DFT results

Calculations on a heterostructure of monolayer WS₂ on polar monolayer CuBiP₂S₆ (2×2 on 1×1 cells, the polar layer strained to fit, the polar layer's dipole towards WS2, which lies on its side with the Cu) with optB86b-vdW (remark: not checked against measurements) yield a valence band edge E_v of WS₂ referenced to the vacuum level beneath the polar layer of -6.094 eV, a CBM of WS₂ relative to the CBM of the polar layer of 0.142 eV and an E_C of WS₂ relative to E_vac on the polar-layer side of the stack of -4.223 eV.